Computed values

[a mean-field microkinetic model on rev-vdW-DF2 (worse than guessing on published processes)] molybdenum thermal ALD on the Mo(110) surface by alternating MoOCl3 and N2H4 pulses, doses: 10 Pa for 2 s then 100 Pa for 10 s, with 5 s purges (remark: this model missed its lab check; saturation is unsure, as dense layers rebuild the surface; by-products leave only because the model's crowding weakens their binding; unlimited, CVD-like growth from an endless supply of gas, with solid MoN favoured): net Mo growth per cycle (400 °C) = 0.19 atoms/nm²
[detailed balance with unit sticking on rev-vdW-DF2] Br adatom on Si-terminated tetragonal MoSi2(112) (remark: this method missed its lab check on binding energies): log10 of the desorption rate constant in s⁻¹ (200 °C) = -20.3, log10 of the desorption rate constant in s⁻¹ (300 °C) = -14.3, log10 of the desorption rate constant in s⁻¹ (400 °C) = -10.2